First-principles data

| Crystal | Space group | Case | Functional | Remark | Adsorption energy per N atom (against ½ N2, negative if bound, without zero-point energy) [eV] |
|---|---|---|---|---|---|
| molybdenum disilicide | I4/mmm, no. 139 | free-standing 0.68 nm thick (110) film, 3 atomic layers thick, top surface covered by an ordered nitrogen overlayer at 5.6 atoms nm⁻² | RPBE on rescaled r2SCAN geometries | not checked against measurements | -0.26 |
| MoP | P-6m2 | free-standing 0.84 nm thick (10-10) film, 6 atomic layers, unlike faces with the top one P-terminated, with 9.7 N atoms/nm² adsorbed in an ordered layer on the top face | RPBE on rescaled r2SCAN geometries | not checked against measurements | 1.27 |
| molybdenum | Im-3m, no. 229 | free-standing 1.1 nm thick (100) film, 7 atomic layers thick, top surface covered by an ordered nitrogen overlayer at 10.1 atoms nm⁻² | DFT (r2SCAN) | not checked against measurements; magnetic here, unlike the bulk, perhaps spuriously | -2.07 |
| copper | Fm-3m, no. 225 | free-standing 0.62 nm thick (111) film, 3 atomic layers thick, top surface covered by an ordered nitrogen overlayer at 9 atoms nm⁻² | PBEsol on rescaled r2SCAN geometries | not checked against measurements | 1.74 |
| ruthenium aluminide | Pm-3m, no. 221 | free-standing 1.9 nm thick (110) film, 9 atomic layers thick, top surface covered by an ordered nitrogen overlayer at 7.9 atoms nm⁻² | RPBE on rescaled r2SCAN geometries | not checked against measurements | 0.17 |
| Ir | Fm-3m | free-standing 1.78 nm thick (111) film, 8 atomic layers, with 7.8 N atoms/nm² adsorbed in an ordered layer on the top face | PBEsol on rescaled r2SCAN geometries | not checked against measurements | 0.04 |
| tantalum | Im-3m, no. 229 | free-standing 1.17 nm thick (110) film, 5 atomic layers thick, top surface covered by an ordered nitrogen overlayer at 6.5 atoms nm⁻² | DFT (r2SCAN) | not checked against measurements | -2.41 |
| nickel monoaluminide | Pm-3m, no. 221 | free-standing 3.04 nm thick (110) film, 15 atomic layers thick, top surface covered by an ordered nitrogen overlayer at 8.6 atoms nm⁻² | DFT (r2SCAN) | not checked against measurements; the adsorbed layer is unstable against desorbing as molecules | 0.35 |
| rhodium | Fm-3m, no. 225 | free-standing 1.1 nm thick (111) film, 5 atomic layers thick, top surface covered by an ordered nitrogen overlayer at 8 atoms nm⁻² | DFT (r2SCAN) | not checked against measurements; magnetic here, unlike the bulk, perhaps spuriously; the adsorbed layer is unstable against desorbing as molecules | 0.03 |
| Al3Sc | Pm-3m | free-standing 1.02 nm thick (100) film, 5 atomic layers, both faces Al-terminated, with 6 N atoms/nm² adsorbed in an ordered layer on the top face | DFT (r2SCAN) | not checked against measurements | -1.20 |
| IrAl intermetallic | Pm-3m, no. 221 | free-standing 0.64 nm thick (110) film, 3 atomic layers thick, top surface covered by an ordered nitrogen overlayer at 7.9 atoms nm⁻² | DFT (r2SCAN) | not checked against measurements; the adsorbed layer is unstable against desorbing as molecules | 0.63 |
| NiSi | Pnma | free-standing 1.17 nm thick (010) film, 7 atomic layers, with 3.5 N atoms/nm² adsorbed in an ordered layer on the top face | PBEsol on rescaled r2SCAN geometries | not checked against measurements | -1.16 |